RaSrCaFeSe6 in F-43m / r2SCAN+rVV10 / near-Fermi-level density of states (DOS, window half-width ≈ 0.2 eV): 0.522 states/eV per atom / spin polarization near the Fermi level: 7.31 % / maximum site-projected spin moment: 3.052 μ_B
Hg4AgAl3 in P4/mmm / LDA (VWN) / near-Fermi-level density of states (DOS, window half-width ≈ 0.2 eV): 0.363 states/eV per atom
ThSi2-type barium digermanide in I4_1/amd / HSE06 hybrid DFT / near-Fermi-level density of states (DOS, window half-width ≈ 0.2 eV): 0.270 states/eV per atom
ScB3N4 in Imm2 / r2SCAN+D3(BJ) / near-Fermi-level density of states (DOS, window half-width ≈ 0.2 eV): 0.164 states/eV per atom
La2Ru2GaSi in P4mm, in the La2Ru2SnSi lattice / OFR2 / near-Fermi-level density of states (DOS, window half-width ≈ 0.2 eV): 0.844 states/eV per atom
BaRhIrSn2 in I-4m2, +2.4% (100) biaxial strain / WC / near-Fermi-level density of states (DOS, window half-width ≈ 0.2 eV): 0.430 states/eV per atom
BaRh2Sn in Pmmn / r2SCAN meta-GGA / near-Fermi-level density of states (DOS, window half-width ≈ 0.2 eV): 0.660 states/eV per atom / energy difference ΔE with respect to the R-3m phase: 23.30 meV/atom
CrRh6Sn in P4/mmm / rVV10 / near-Fermi-level density of states (DOS, window half-width ≈ 0.2 eV): 0.856 states/eV per atom / spin polarization near the Fermi level: 18.01 % / maximum site-projected spin moment: 1.369 μ_B
SrIr2Si2 in I4/mmm, -1.5% uniaxial strain parallel to [100] / r2SCAN+rVV10 / near-Fermi-level density of states (DOS, window half-width ≈ 0.2 eV): 0.248 states/eV per atom
1T-TiS2 in P-3m1, -1% uniaxial strain along [0001] / GFN1-xTB (tight binding) (remark: doubtful: it relaxed to a cell whose proportions differ from the given one's by over 8%) / near-Fermi-level density of states (DOS, window half-width ≈ 0.2 eV): 1.705 states/eV per atom / avg. Fermi velocity vF: 0.516 10⁵ m/s / strain energy per atom: 0.611 meV/atom / uniaxial stress (tension positive): -0.685 GPa
Ti2Ag in Cmmm / PBEsol+SOC / near-Fermi-level density of states (DOS, window half-width ≈ 0.2 eV): 1.645 states/eV per atom / maximum site-projected spin moment: 0.381 μ_B / maximum absolute local orbital moment: 0.004 μ_B
Nb5Ir in Cmmm, external pressure of 4 GPa / SCAN / near-Fermi-level density of states (DOS, window half-width ≈ 0.2 eV): 0.547 states/eV per atom